Computed values

a single Mo adatom on Ir(111) with a quarter monolayer of S was studied in r²SCAN+rVV10 (remark: the added element's arrangement is assumed), where its distance to the nearest Ir atom (at the easiest hop's saddle) equals 2.33 Å, its height above the clean surface's outermost atom (at the easiest hop's saddle) equals 0.27 Å, its Bader charge (at the easiest hop's saddle) equals 0.94 e and its magnitude of its Hirshfeld spin moment (at the easiest hop's saddle) equals 1.56 μB.